{"formula": "non-crystalline In-Zn oxide of metal composition In:Zn = 1:1", "case": "O atom (bonded to 2 In and 2 Zn; 3.58 Å from the defect) at interstitial H (charge +1; as a hydroxyl; nearest metals In at 2.6 Å, In at 2.6 Å, In at 2.8 Å, Zn at 2.9 Å and Zn at 3.1 Å)", "xc": "r²SCAN", "remark": "not checked against measurements; a learned potential made the glass; without the cell's charged background, about 0.2 eV higher per unit of positive charge; with the core hole its sign may differ", "O 1s XPS binding energy shift (initial-state approximation) referenced to the mean of all O sites in the defect-free film [eV]": 0.01, "initial-state O 1s core-level binding energy shift relative to the same atom in the defect-free structure [eV]": 0.10}
{"formula": "amorphous In-Zn oxide (In:Zn = 1:2)", "case": "O atom (bonded to 1 In and 2 Zn; 3.15 Å from the defect) at interstitial H (charge -1; as a hydroxyl; nearest metals Zn at 2.5 Å, Zn at 2.6 Å, Zn at 2.6 Å, In at 2.7 Å and In at 2.7 Å)", "xc": "r²SCAN", "remark": "not checked against measurements; a learned potential made the glass; it may ionize in a larger cell; metals trap two of the electrons, and in HSE06 such forms are almost never as stable as charge +1; includes a lasting rearrangement of the glass; without the cell's charged background, about 0.2 eV higher per unit of positive charge; with the core hole its sign may differ", "O 1s XPS binding energy shift (initial-state approximation) referenced to the mean of all O sites in the defect-free film [eV]": -0.06, "initial-state O 1s core-level binding energy shift relative to the same atom in the defect-free structure [eV]": -0.04}
{"formula": "non-crystalline Ga-Zn oxide of metal composition Ga:Zn = 5:1", "case": "O atom (bonded to 3 Ga; 3.93 Å from the defect) at interstitial H (charge -1; as H on metal; nearest metals Ga at 1.5 Å, Ga at 2.5 Å, Ga at 2.8 Å, Ga at 2.9 Å and Ga at 2.9 Å)", "xc": "r²SCAN", "remark": "not checked against measurements; a learned potential made the glass; usually not the lowest form at this charge; includes a lasting rearrangement of the glass; without the cell's charged background, about 0.2 eV higher per unit of positive charge; with the core hole its sign may differ", "O 1s XPS binding energy shift (initial-state approximation) referenced to the mean of all O sites in the defect-free film [eV]": -0.04, "initial-state O 1s core-level binding energy shift relative to the same atom in the defect-free structure [eV]": -0.19}
{"formula": "amorphous InGaZnO_x (In/Ga/Zn molar ratio 2/3/1)", "case": "O atom (bonded to 1 In, 2 Ga and 1 Zn; 2.89 Å from the defect) at interstitial H (charge -1; as a hydroxyl; nearest metals Ga at 2.5 Å, In at 2.7 Å, Ga at 2.9 Å, In at 2.9 Å and Ga at 3.1 Å)", "xc": "r²SCAN", "remark": "not checked against measurements; a learned potential made the glass; metals trap two of the electrons, and in HSE06 such forms are almost never as stable as charge +1; without the cell's charged background, about 0.2 eV higher per unit of positive charge; with the core hole its sign may differ", "O 1s XPS binding energy shift (initial-state approximation) referenced to the mean of all O sites in the defect-free film [eV]": -0.01, "initial-state O 1s core-level binding energy shift relative to the same atom in the defect-free structure [eV]": 0.03}
{"formula": "non-crystalline In-Ga oxide of metal composition In:Ga = 1:5", "case": "O atom (bonded to 3 Ga; 3.30 Å from the defect) at an O vacancy (charge +2; the missing O was bonded to 3 Ga; nearest metals Ga at 1.8 Å, Ga at 2.0 Å, Ga at 2.3 Å, Ga at 2.5 Å and Ga at 3.2 Å)", "xc": "r²SCAN", "remark": "not checked against measurements; a learned potential made the glass; includes a lasting rearrangement of the glass; without the cell's charged background, about 0.2 eV higher per unit of positive charge; with the core hole its sign may differ", "O 1s XPS binding energy shift (initial-state approximation) referenced to the mean of all O sites in the defect-free film [eV]": 0.72, "initial-state O 1s core-level binding energy shift relative to the same atom in the defect-free structure [eV]": 0.33}
{"formula": "amorphous InGaZnO_x (In/Ga/Zn molar ratio 2/1/3)", "case": "O atom (bonded to 2 In, 1 Ga and 1 Zn; to 1 In, 1 Ga and 1 Zn without the defect; 2.48 Å from the defect) at interstitial H (charge -1; as H on metal; nearest metals In at 1.8 Å, Zn at 2.4 Å, Zn at 2.5 Å, In at 2.8 Å and Zn at 3.0 Å)", "xc": "r²SCAN", "remark": "not checked against measurements; a learned potential made the glass; usually not the lowest form at this charge; without the cell's charged background, about 0.2 eV higher per unit of positive charge; with the core hole its sign may differ", "O 1s XPS binding energy shift (initial-state approximation) referenced to the mean of all O sites in the defect-free film [eV]": 0.33, "initial-state O 1s core-level binding energy shift relative to the same atom in the defect-free structure [eV]": 0.22}
{"formula": "amorphous InGaZnO_x (In/Ga/Zn molar ratio 5/1/3)", "case": "O atom (bonded to 2 In and 2 Zn; 3.09 Å from the defect) at interstitial H (charge -1; as H on metal; nearest metals In at 1.8 Å, In at 1.9 Å, Zn at 2.7 Å, Zn at 3.4 Å and In at 3.4 Å)", "xc": "r²SCAN", "remark": "not checked against measurements; a learned potential made the glass; usually not the lowest form at this charge; includes a lasting rearrangement of the glass; without the cell's charged background, about 0.2 eV higher per unit of positive charge; with the core hole its sign may differ", "O 1s XPS binding energy shift (initial-state approximation) referenced to the mean of all O sites in the defect-free film [eV]": -0.19, "initial-state O 1s core-level binding energy shift relative to the same atom in the defect-free structure [eV]": -0.14}
{"formula": "non-crystalline In-Ga oxide of metal composition In:Ga = 1:2", "case": "O atom (bonded to 3 Ga; 3.51 Å from the defect) at an O vacancy holding one H (charge +1; as H on metal; the missing O was bonded to 1 In and 2 Ga; nearest metals Ga at 1.7 Å, In at 2.2 Å, Ga at 2.4 Å, In at 3.2 Å and Ga at 3.6 Å)", "xc": "r²SCAN", "remark": "not checked against measurements; a learned potential made the glass; without the cell's charged background, about 0.2 eV higher per unit of positive charge; with the core hole its sign may differ", "O 1s XPS binding energy shift (initial-state approximation) referenced to the mean of all O sites in the defect-free film [eV]": 0.22, "initial-state O 1s core-level binding energy shift relative to the same atom in the defect-free structure [eV]": 0.02}
{"formula": "non-crystalline In-Zn oxide of metal composition In:Zn = 2:1", "case": "O atom (bonded to 1 In and 3 Zn; 3.19 Å from the defect) at an O vacancy (charge +2; the missing O was bonded to 4 In; nearest metals In at 2.3 Å, In at 2.4 Å, In at 2.5 Å, In at 2.8 Å and Zn at 3.4 Å)", "xc": "r²SCAN", "remark": "not checked against measurements; a learned potential made the glass; without the cell's charged background, about 0.2 eV higher per unit of positive charge; with the core hole its sign may differ", "O 1s XPS binding energy shift (initial-state approximation) referenced to the mean of all O sites in the defect-free film [eV]": 0.39, "initial-state O 1s core-level binding energy shift relative to the same atom in the defect-free structure [eV]": 0.21}
{"formula": "amorphous InGaZnO_x (In/Ga/Zn molar ratio 3/1/1)", "case": "O atom (bonded to 2 In, 1 Ga and 1 Zn; 2.32 Å from the defect) at interstitial H (charge +1; as a hydroxyl; nearest metals In at 2.6 Å, In at 2.6 Å, In at 2.6 Å, Ga at 2.7 Å and In at 2.8 Å)", "xc": "r²SCAN", "remark": "not checked against measurements; a learned potential made the glass; includes a lasting rearrangement of the glass; without the cell's charged background, about 0.2 eV higher per unit of positive charge; with the core hole its sign may differ", "O 1s XPS binding energy shift (initial-state approximation) referenced to the mean of all O sites in the defect-free film [eV]": -0.16, "initial-state O 1s core-level binding energy shift relative to the same atom in the defect-free structure [eV]": -0.10}
{"formula": "amorphous Ga-Zn oxide (Ga:Zn = 1:2)", "case": "O atom (bonded to 2 Ga and 1 Zn; to 3 Ga and 1 Zn without the defect; 1.68 Å from the defect) at interstitial H (charge -1; as a hydroxyl; nearest metals Zn at 2.5 Å, Ga at 2.5 Å, Zn at 2.6 Å, Ga at 2.7 Å and Zn at 2.8 Å)", "xc": "r²SCAN", "remark": "not checked against measurements; a learned potential made the glass; it may ionize in a larger cell; metals trap two of the electrons, and in HSE06 such forms are almost never as stable as charge +1; without the cell's charged background, about 0.2 eV higher per unit of positive charge; with the core hole its sign may differ", "O 1s XPS binding energy shift (initial-state approximation) referenced to the mean of all O sites in the defect-free film [eV]": 0.11, "initial-state O 1s core-level binding energy shift relative to the same atom in the defect-free structure [eV]": -0.68}
{"formula": "non-crystalline In-Zn oxide of metal composition In:Zn = 5:1", "case": "O atom (bonded to 2 In and 2 Zn; to 3 In and 1 Zn without the defect; 2.76 Å from the defect) at an O vacancy holding two H (charge 0; as two H on metals; the missing O was bonded to 3 In; nearest metals In at 1.8 Å, In at 2.2 Å, In at 2.3 Å, In at 3.1 Å and In at 3.3 Å)", "xc": "r²SCAN", "remark": "not checked against measurements; a learned potential made the glass; includes a lasting rearrangement of the glass; with the core hole its sign may differ", "O 1s XPS binding energy shift (initial-state approximation) referenced to the mean of all O sites in the defect-free film [eV]": -0.23, "initial-state O 1s core-level binding energy shift relative to the same atom in the defect-free structure [eV]": -0.12}
{"formula": "non-crystalline In-Ga oxide of metal composition In:Ga = 3:1", "case": "O atom (bonded to 3 In; 2.72 Å from the defect) at interstitial H (charge -1; as H on metal; nearest metals In at 1.9 Å, In at 1.9 Å, In at 2.4 Å, In at 3.1 Å and In at 3.2 Å)", "xc": "r²SCAN", "remark": "not checked against measurements; a learned potential made the glass; usually not the lowest form at this charge; without the cell's charged background, about 0.2 eV higher per unit of positive charge; with the core hole its sign may differ", "O 1s XPS binding energy shift (initial-state approximation) referenced to the mean of all O sites in the defect-free film [eV]": -0.05, "initial-state O 1s core-level binding energy shift relative to the same atom in the defect-free structure [eV]": 0.04}
{"formula": "underdense amorphous InGaZnO4 of density 4.75 g/cm³", "case": "O atom (bonded to 2 In and 2 Zn; 3.32 Å from the defect) at an O vacancy (charge +2; the missing O was bonded to 3 In and 1 Ga; nearest metals In at 2.0 Å, In at 2.2 Å, Ga at 2.4 Å, In at 2.8 Å and Zn at 3.6 Å)", "xc": "r²SCAN", "remark": "not checked against measurements; a learned potential made the glass; includes a lasting rearrangement of the glass; without the cell's charged background, about 0.2 eV higher per unit of positive charge; with the core hole its sign may differ", "O 1s XPS binding energy shift (initial-state approximation) referenced to the mean of all O sites in the defect-free film [eV]": 0.43, "initial-state O 1s core-level binding energy shift relative to the same atom in the defect-free structure [eV]": 0.25}
{"formula": "amorphous In-Ga oxide (In:Ga = 1:1)", "case": "O atom (of a hydroxyl; neighbours In at 2.09 Å (which has 6 O), In at 2.23 Å (5 O); H at 0.980 Å; 0.98 Å from the defect) at interstitial H (charge -1; as a hydroxyl; nearest metals Ga at 2.4 Å, In at 2.5 Å, In at 2.6 Å, Ga at 2.6 Å and Ga at 2.8 Å)", "xc": "r²SCAN", "remark": "not checked against measurements; a learned potential made the glass; it may ionize in a larger cell; metals trap two of the electrons, and in HSE06 such forms are almost never as stable as charge +1; includes a lasting rearrangement of the glass; without the cell's charged background, about 0.2 eV higher per unit of positive charge; with the core hole its sign may differ", "O 1s XPS binding energy shift (initial-state approximation) referenced to the mean of all O sites in the defect-free film [eV]": -0.39, "initial-state O 1s core-level binding energy shift relative to the same atom in the defect-free structure [eV]": 0.05}
{"formula": "non-crystalline Ga-Zn oxide of metal composition Ga:Zn = 2:1", "case": "O atom (bonded to 2 Ga and 1 Zn; 3.05 Å from the defect) at interstitial H (charge -1; as H on metal; nearest metals Ga at 1.6 Å, Zn at 1.8 Å, Zn at 3.0 Å, Ga at 3.4 Å and Ga at 3.4 Å)", "xc": "r²SCAN", "remark": "not checked against measurements; a learned potential made the glass; usually not the lowest form at this charge; without the cell's charged background, about 0.2 eV higher per unit of positive charge; with the core hole its sign may differ", "O 1s XPS binding energy shift (initial-state approximation) referenced to the mean of all O sites in the defect-free film [eV]": -0.35, "initial-state O 1s core-level binding energy shift relative to the same atom in the defect-free structure [eV]": -0.15}